Computed values

| Crystal | Symmetry | System | experimental value | Theory | Formation energy per atom [eV/atom] |
|---|---|---|---|---|---|
| orthorhombic Au$_2$O$_7$Se$_2$ | Pcca | no spin | - | r2SCAN+rVV10 | -0.5 |
| Ti36N | P-3m1 | no spin | - | DFT (r2SCAN) | -0.1 |
| Cu3In2GaSe6 | C2 | - | - | HSEsol | -0.6 |
| BaSe2S | P-421m | - | - | DFT (r2SCAN) | -1.2 |
| cubic AuO | F$\bar{4}$3m | - | - | DFT (r2SCAN) | 0.6 |
| monoclinic ordered Mg$_{0.125}$Zn$_{0.875}$O | Cm | - | - | hybrid DFT (HSE06) | -1.7 |
| PdTa3S6 | P6322 | no spin | - | r2SCAN+rVV10 | -1.1 |
| monoclinic As$_8$Fe$_7$MnO$_{32}$ | Pm | - | - | r2SCAN+U | -1.5 |
| cubic In$_2$Pd | Fm$\bar{3}$m | - | - | r2SCAN+rVV10 | -0.5 |
| Hf3SnN | Cmcm | - | - | DFT (LDA) | -1.1 |
| hexagonal FI$_2$La | P6$_3$/mmc | - | - | r2SCAN+rVV10 | -2.7 |
| YBi2TaO7 | Imma | - | - | r2SCANh | -2.4 |
| monoclinic Ba$_5$O$_2$Sb$_2$ | C2/m | - | - | DFT (r2SCAN) | -1.9 |
| cubic Co$_4$Ga$_3$Ge | Im$\bar{3}$m | no spin | - | DFT (r2SCAN) | -0.1 |
| monoclinic Hf$_3$NTi | C2/m | - | - | DFT (r2SCAN) | -0.8 |
| rhombohedral NiPt$_3$ | R$\bar{3}$m | - | - | DFT (r2SCAN) | -0.1 |
| YNbN2 | P63/mmc | - | - | hybrid DFT (HSE06) | -1.6 |
| monoclinic Ag$_2$MgS$_4$Si | Pc | - | - | DFT (r2SCAN) | -0.8 |
| tetragonal MgZr | P4/mmm | - | - | DFT (r2SCAN) | 0.1 |
| orthorhombic Ir$_2$Mo | Pnma | - | - | DFT (r2SCAN) | -0.4 |
| Li$_2$O$_4$W-IV | - | - | Li2O4W (R-3): formation enthalpy = -1603 kJ/mol | DFT (r2SCAN) | -2.4 |
| PtTh4Te4 | C2/m | - | - | DFT (r2SCAN) | -1.4 |
| hexagonal BrCaHS | P6$_3$mc | no spin | - | r2SCAN+rVV10 | -1.5 |
| orthorhombic Cu$_8$Ge$_3$Hg$_4$PdS$_8$Te$_8$ | Imm2 | - | - | DFT (r2SCAN) | -0.2 |